{"compound": "polar Pca2₁ phase of ZrO₂ with 6.25 cat.% Ti", "system": "(111) thin film, in-plane biaxial strain +2%, one Zr₃₀Ti₂O₆₄ quasirandom supercell, homogeneous ferroelectric switching with the path passing through the tetragonal polymorph", "method": "DFT (LDA)", "remark": "not checked against measurements", "switching barrier E_b [meV per formula unit]": 32.8, "ΔE(reversed − initial), same dopant site occupancy [meV per formula unit]": 6.7, "½ΔP on switching, c-axis component [μC cm⁻²]": 49.8}
{"compound": "Si₃₆N₂₂C₂₈H₅₄ model of a-SiCN:H at 39 at% H", "system": "reaction Si-H + NH3 → Si-NH2 + H2 of one molecule with one Si-H bond, at one 1.49 Å bond picked as typical, with the attacked Si bonded to 1 H and 3 C, and the leaving H to 1 Si, with the molecule beside it, before it reacts", "method": "r2SCAN+rVV10", "remark": "the glass is a bond-switching model", "distance of the departing hydrogen atom from the attacked silicon atom [Å]": 1.50, "Si–N distance (attacked atom to the molecule's N) [Å]": 3.87, "distance between the attacking molecule's nitrogen and the transferring hydrogen [Å]": 1.02, "r(H···H) between the transferring and leaving atoms [Å]": 3.31}
{"compound": "4H-SiC", "space_group": "P63mc", "system": "interstitial Si, 4H polytype, charge -1, spin 1/2, about C1 symmetry, nucleus: Si with 4 C at 1.88 to 1.92 Å, 2.91 Å from the atom with the most spin", "method": "r2SCAN on HSE06 geometries", "remark": "this charge is never the stable one", "integrated spin magnetization in the atom's Voronoi volume [electrons]": 0.045}
{"compound": "monoclinic gallium oxide", "system": "(Sn_Ga + V_Ga) complex, charge -2, on the Ga site with 4 O at 1.84 to 1.87 Å, atom: O with 2 Ga at 1.83 to 1.93 Å and 1 Sn at 2.06 Å, 1.9 Å from the defect", "method": "HSE06 ΔSCF on r2SCAN geometries", "remark": "such values missed their lab check", "ΔE_B(O 1s) relative to the same site in the perfect lattice [eV]": -1.00, "O 1s core-level binding energy shift relative to the average over O sites in the perfect crystal [eV]": -0.87}
{"compound": "amorphous Ga-Zn oxide (Ga:Zn = 1:5)", "system": "Zn atom (neighbours O at 1.92, 1.98, 2.01, 2.22 and 2.41 Å; nearest metal Ga at 2.93 Å; 2.65 Å from the defect) at interstitial H (charge 0; as H on metal; nearest metals Zn at 1.8 Å, Zn at 1.8 Å, Zn at 2.7 Å, Zn at 2.9 Å and Zn at 2.9 Å)", "method": "HSE06 on r2SCAN geometries", "remark": "a learned potential made the glass; this form is never the stable one in HSE06", "s-like net spin within the atom's PAW radius [electrons]": -0.002, "p contribution to the atom's net spin in its projector augmented-wave (PAW) sphere [electrons]": -0.003, "d component of the site-projected spin magnetisation (PAW sphere) [electrons]": -0.001}
{"compound": "nickel at the Σ9 (221)[1-10] symmetric tilt grain boundary in fcc copper", "system": "solute coverage of one atom per 0.77 nm²", "method": "DFT-r2SCAN", "remark": "only its sign was checked against measurements", "ΔW_sep per solute atom (Rice-Wang), solute at the most stable site of either fracture surface, negative for embrittlement [eV]": 0.03, "change in the Griffith work of interfacial separation due to the solute (most stable site on either fracture surface) [J m⁻²]": 0.01}
{"compound": "a Si dangling bond (backed by two O and one Si) near the interface of SiO2 on Si(110)", "system": "1.4 Å into the amorphous SiO2 from interface 1, total charge 0, reaction: Si• + H2O → Si-OH + H", "method": "r2SCAN+rVV10", "remark": "one path at one site in one model; the released atom ends up bonded, not free; an end point may not be fully relaxed; the path dips below its start; not checked against measurements", "E_FS − E_IS [eV]": -0.61}
{"compound": "H-covered InP(001)-2×2", "system": "neutral Te atom on P's site, one H on each dimer, 1.39 nm² cell", "method": "rev-vdW-DF2//r2SCAN+rVV10", "remark": "r2SCAN+rVV10 missed its lab check; includes a rearrangement of the surface", "segregation energy from the ninth atomic layer to the top atomic layer (a covered site) (negative if favourable) [eV]": 0.21}
{"compound": "SiHMe3 adsorbed on β-Si3N4(0001) with 6.0 OH and 6.0 NH per nm²", "system": "coverage 0.67 per nm², intact", "method": "rev-vdW-DF2//r2SCAN+rVV10", "remark": "not checked against measurements; the surface is metastable, as it has a lower form", "ΔE_ads (negative means binding) [eV]": -0.49}
{"compound": "gas-phase reaction InCl2(NiPr2) → InCl2(NHiPr) + propene", "method": "PBE0-D3(BJ)", "remark": "not checked against measurements", "enthalpy of activation, ΔH‡, at T = 298 K for one step [kJ/mol]": 249.1, "molar entropy of activation for one step at 298 K and 1 bar [J/(mol K)]": 0}
{"compound": "amorphous indium gallium zinc oxide with an atomic ratio of In:Ga:Zn = 5:1:6", "system": "Zn atom (bonded to 4 O; 3.83 Å from the defect) at an O vacancy (charge +2; the missing O was bonded to 2 In and 2 Zn; nearest metals Zn at 2.0 Å, Zn at 2.4 Å, In at 2.4 Å, In at 2.7 Å and Zn at 3.0 Å)", "method": "DFT-r2SCAN", "remark": "not checked against measurements; a learned potential made the glass; without the cell's charged background, about 0.2 eV higher per unit of positive charge; with the core hole its sign may differ", "initial-state Zn 1s core-level binding energy shift relative to the Zn average in the defect-free film [eV]": 0.08, "initial-state contribution to the Zn 1s binding energy shift, referenced to the same atom with no defect present [eV]": 0.27}
{"compound": "two-atom system of uncharged Zn and Pb in free space", "system": "lab energies for Pb on stationary Zn, classical scattering off the repulsive wall of the lowest electronic state found", "method": "scalar-relativistic r2SCAN", "remark": "not checked against measurements", "S_n at 417 eV [eV Å²]": 731, "S_n at 1251 eV [eV Å²]": 1430, "S_n at 4169 eV [eV Å²]": 2670, "S_n at 12507 eV [eV Å²]": 4440}
{"compound": "H at an interstitial site in amorphous In-Ga oxide (In:Ga = 1:5 at. ratio)", "system": "Ga-bound H in charge state -1, bond length 1.53 Å, min. H···O separation 2.38 Å", "method": "DFT-r2SCAN", "remark": "a learned potential made the glass; this method's wavenumbers just missed their lab check", "ω_max of H (harmonic) [cm⁻¹]": 2076, "Bader atomic charge of H [e]": -0.35}
{"compound": "IrCl₃ + SiH₄ → Ir(SiH₃)Cl₂ + HCl silylation transition state in the gas phase", "system": "triplet channel, reaction step 2 of 2", "method": "ωB97X-D3(BJ)", "Ir–Cl distance (bond broken in the reaction) [Å]": 2.44, "Ir-Cl Mayer bond order (bond broken by the reaction)": 0.65, "H–Si distance (bond broken in the reaction) [Å]": 2.40, "H-Si Mayer bond order (bond broken by the reaction)": 0.09, "iridium–silicon distance for the bond that the reaction forms [Å]": 2.34, "Ir-Si Mayer bond order (bond formed by the reaction)": 0.96}
{"compound": "polar dissociation of an isolated ZnH(OH) molecule to Zn(OH)⁺ and H⁻ by electron impact", "method": "CCSD(T)//ωB97X-D3(BJ)", "remark": "not checked against measurements", "thermodynamic threshold (T = 0 K) [eV]": 11.37}
{"compound": "a-HfO₂ (6.7 OH/nm²)", "system": "reaction C4H7O2* + H* → C3H8 + CO2* at a full inhibitor layer of butanoic acid (bound by nPrCOOH + OH* → C4H7O2* + H2O; 5.0 per nm²), simulation cell cross-section 1.19 nm²", "method": "transition-state theory on ωB97M-V//r2SCAN+rVV10", "remark": "r2SCAN+rVV10 missed its lab check on layers' densities and losses; one patch of a glass that a learned potential made; with estimated vibrations", "log10 of the forward reaction rate constant in s⁻¹, T = 250 °C": -18.3}
{"compound": "CaF2", "space_group": "Fm-3m", "system": "vacancy of F, in its lowest form at each charge", "method": "DFT-r2SCAN", "remark": "the supercell may bias an open shell's anisotropy; not checked against measurements", "one third of the trace of the isotropic elastic dipole tensor, Tr(P)/3, in the 0 charge state (positive if the defect expands the lattice) [eV]": 0.6}
{"compound": "TiN (titanium nitride)", "space_group": "Fm-3m", "system": "slip by 1/2[1-10] on the (110) plane, ε_zz = +3% (z ∥ plane normal), enthalpy at the corresponding fixed σ_zz", "method": "DFT-r2SCAN", "Burgers vector magnitude of the slip [Å]": 2.993}
{"compound": "C (carbon)", "space_group": "Fd-3m", "system": "(N_C + O_C) complex, minimum-energy configuration at every charge state", "method": "DFT-r2SCAN", "V_rel (q = 0) [Å3]": 3.8, "min. slope of formation energy vs. (001) biaxial tensile strain across orientational variants of the defect, charge 0 [meV/%]": -258, "maximum dE_f/dε over defect orientations for biaxial tensile strain in the (001) plane, charge state 0 [meV/%]": -56, "dE_f/dε for uniaxial stress ∥ [110] (ε > 0 in tension, q = 0, min. over orientations) [meV/%]": -167, "highest slope of formation energy vs. tensile strain among defect orientations, uniaxial stress along [110], charge 0 [meV/%]": 103}
{"compound": "amorphous In-Ga-O with In:Ga = 1:2", "system": "12 O atoms (those within 4 Å of the defect) at interstitial H (charge -1; as H on metal; nearest metals Ga at 1.5 Å, Ga at 2.1 Å, In at 2.8 Å, Ga at 2.8 Å and In at 2.9 Å)", "method": "DFT-r2SCAN", "remark": "not checked against measurements; a learned potential made the glass; usually not the lowest form at this charge; without the cell's charged background, about 0.2 eV higher per unit of positive charge", "average initial-state O 1s BE shift vs. the same atoms in the defect-free cell [eV]": -0.22}
{"compound": "gas-phase protolysis Pt(CH3)2(cod) + CH3OH → Pt(CH3O)(CH3)(cod) + CH4", "system": "cod: 1,5-cyclooctadiene", "method": "transition-state theory with Eckart tunneling on r2SCAN-D4//ωB97X-D3(BJ)", "remark": "the same calculation in ωB97M-V missed its lab check on rates", "log10(k_∞/cm³ molecule⁻¹ s⁻¹) at 100 °C": -29.6, "log10(k_∞/cm³ molecule⁻¹ s⁻¹) at 200 °C": -26.6, "log10(k_∞/cm³ molecule⁻¹ s⁻¹) at 300 °C": -24.6, "log10(k_∞/cm³ molecule⁻¹ s⁻¹) at 400 °C": -23.1}
{"compound": "NiAl (nickel monoaluminide)", "space_group": "Pm-3m", "system": "(110)[1-11] shear loading, all other σ_ij = 0", "method": "DFT-r2SCAN", "deformation energy (21% strain in shear) [meV atom⁻¹]": 66.7, "deformation energy (24.5% strain in shear) [meV atom⁻¹]": 86.2, "deformation energy (28% strain in shear) [meV atom⁻¹]": 107.1, "deformation energy (28.9% strain in shear) [meV atom⁻¹]": 112.8, "deformation energy (29.8% strain in shear) [meV atom⁻¹]": 118.4, "deformation energy (31.5% strain in shear) [meV atom⁻¹]": 129.6}
{"compound": "one Li atom on free-standing monolayer h-BN with a single B vacancy whose 3 rim atoms are replaced by O", "method": "r2SCAN+rVV10", "remark": "this method missed its lab check", "−ΔE_ads at the most stable site, relative to the free atom [eV]": 1.08, "saddle-point energy for passing through, measured from the free-atom limit [eV]": -0.14, "energy change on moving one Li atom from the bulk to its most stable site [eV]": 0.54, "saddle-point energy for Li permeation through the sheet, relative to bulk Li [eV]": 1.48, "energy change from an adatom on the pristine sheet to the most stable site [eV]": -0.93, "energy of the penetration transition state referenced to the adatom on the pristine sheet [eV]": 0.00}
{"compound": "gas-phase dissociative ionization e⁻ + ZrMe3 → ZrMe2⁺ + CH3 + 2 e⁻", "method": "B2GP-PLYP-D3(BJ)//ωB97X-D3(BJ)", "remark": "not checked against measurements", "thermodynamic threshold (T = 0 K) [eV]": 9.28}
{"compound": "intermediate complex on the reactant side of the transition state for the gas-phase insertion AlH(CH₃)₂ + SiCl₂ → AlH(SiCl₂CH₃)(CH₃)", "system": "total electron spin 0", "method": "ωB97X-D3(BJ)", "entropy with respect to the infinitely separated reactants (298 K, 1 bar) [J/(mol K)]": -168.7, "length of the additional Al-Cl bond between the two reactants [Å]": 2.27, "Mayer bond order of the additional Al–Cl bond between the two reactants": 0.65, "length of the additional H-Si bond between the two reactants [Å]": 1.65, "Mayer bond order of the additional H–Si bond between the two reactants": 0.58, "Σq_Hirshfeld (atoms of reactant 1) [e]": 0.04}
{"compound": "gaseous YCl3", "system": "name: yttrium trichloride", "method": "ωB97M-V//ωB97X-D3(BJ)", "Cl 3p character of the orbital vacated on vertical ionization [%]": 100, "RMS radius of the orbital vacated by vertical ionization [Å]": 2.6}
{"compound": "gas-phase reaction BH2(NMe2) → BH + HNMe2", "method": "PBE0-D3(BJ)", "remark": "not checked against measurements; the saddle lies below the separated products", "enthalpy of activation, ΔH‡, at T = 298 K for one step [kJ/mol]": 437.1, "molar entropy of activation for one step at 298 K and 1 bar [J/(mol K)]": 14}
{"compound": "reaction of the OH⁻ ion with GeH(SiH₃)F-H (a cluster model of SiGe) in water that breaks the Ge-H bond", "system": "3 additional explicit water molecules, 1 M etchant, associative mechanism", "method": "PBE0-D3(BJ)/SMD//B3LYP-D4", "remark": "this method missed its lab check; ωB97M-V's barriers for Ge and SiGe are far above those from measured etch rates", "Gibbs energy of activation at 25 °C taken as the largest increase from the reactants or any preceding minimum [kJ/mol]": 88.7, "common logarithm of the transition-state theory (TST) rate per bond per second in 1 molar etchant at 25 °C": -2.7}
{"compound": "gas-phase ion-pair formation e⁻ + CaMe → Ca⁺ + CH3⁻ + e⁻", "method": "B2GP-PLYP-D3(BJ)//ωB97X-D3(BJ)", "remark": "not checked against measurements", "thermodynamic threshold (T = 0 K) [eV]": 7.43}
{"compound": "the gas-phase dissociative electron attachment e⁻ + SnCl4(PMe3) → SnCl4⁻ + PMe3", "method": "B2GP-PLYP-D3(BJ)//ωB97X-D3(BJ)", "remark": "not checked against measurements", "thermodynamic threshold (T = 0 K) [eV]": -1.45}
{"compound": "post-abstraction complex for MoCl₅ + SiCl₃ → MoCl₄ + SiCl₄ (gas phase)", "system": "spin triplet", "method": "PW6B95-D3(BJ)//ωB97X-D3(BJ)", "remark": "not checked against measurements", "enthalpy at 298 K with respect to the infinitely separated reactants [kJ/mol]": -280.3}
{"compound": "a shorted capacitor of monoclinic (P21/c) HfO2 (001) between Mo(110) electrodes", "system": "8 cation planes thick, clamped to the polar phase's lattice, twofold axis a along the polar phase's long axis, bcc Mo strained to fit the film, abrupt single-domain model", "method": "r2SCAN+rVV10", "remark": "the same calculation in HSE06 missed its lab check", "Schottky barrier for electrons, averaged over the two electrodes [eV]": 1.34, "E_F − E_VBM (mean of both interfaces) [eV]": 3.28}